When a Ga atom (bonded to 5 O at 1.88 to 2.09 Å) (the lower in coupling of 2 such) in amorphous In-Ga oxide (In:Ga = 1:1) (defect-free, quenched sample 1) is calculated with HSE06 on r²SCAN geometries (remark: such values missed their lab check; a learned potential made the glass), the C_Q(⁷¹Ga) is -19.8 MHz.
We ran LAK on r²SCAN geometries on a Ga atom (bonded to 4 O; 3.64 Å from the defect) at an O vacancy (charge 0; the missing O was bonded to 1 In and 2 Ga; nearest metals In at 1.6 Å, Ga at 1.6 Å, Ga at 2.5 Å, Ga at 3.3 Å and Ga at 3.6 Å) in InGaZnO₄ (amorphous, low density, 4.75 g/cm³) (remark: such values missed their lab check; a learned potential made the glass; includes a lasting rearrangement of the glass) and found that its C_Q(⁷¹Ga) is -15.5 MHz.
When a Ga atom (bonded to 4 O; 3.66 Å from the defect) at an O vacancy holding two H (charge +2; as one H on metal and a hydroxyl; the missing O was bonded to 1 In and 3 Zn; nearest metals Zn at 1.7 Å, Zn at 2.2 Å, Zn at 2.2 Å, In at 2.5 Å and Zn at 3.0 Å) in amorphous multicomponent oxide with In, Ga and Zn cations in a mole ratio of 2:1:3 is calculated with r²SCAN (remark: such values missed their lab check; a learned potential made the glass; the sign means little, as η is near 1), the C_Q(⁷¹Ga) is -8.0 MHz and the EFG asymmetry parameter η is 0.90.
When a Ga atom (bonded to 4 O at 1.82 to 1.94 Å) in Ga₂O₃ (amorphous) (pristine, quenched model 1) is calculated with LAK on r²SCAN geometries (remark: such values missed their lab check; a learned potential made the glass), the C_Q(⁷¹Ga) is 16.3 MHz.
We ran HSE06 on r²SCAN geometries on a Ga atom (bonded to 4 O; 3.42 Å from the defect) at an O vacancy (charge 0; the missing O was bonded to 1 In, 1 Ga and 2 Zn; nearest metals Ga at 1.4 Å, Zn at 1.4 Å, In at 2.5 Å, Zn at 2.7 Å and Zn at 3.4 Å) in amorphous multicomponent oxide with In, Ga and Zn cations in a mole ratio of 1:3:2 (remark: such values missed their lab check; a learned potential made the glass) and found that its C_Q(⁷¹Ga) is 14.5 MHz.
When a Ga atom (neighbours O at 1.80, 1.82, 1.83 and 1.94 Å; nearest metal Ga at 3.13 Å; 2.49 Å from the defect) at interstitial H (charge +1; as a hydroxyl; nearest metals Ga at 2.5 Å, Zn at 2.5 Å, In at 3.0 Å, Ga at 3.4 Å and In at 3.4 Å) in amorphous multicomponent oxide with In, Ga and Zn cations in a mole ratio of 1:4:1 is calculated with HSE06 on r²SCAN geometries (remark: such values missed their lab check; a learned potential made the glass), the C_Q(⁷¹Ga) is 18.6 MHz and the EFG asymmetry parameter η is 0.46.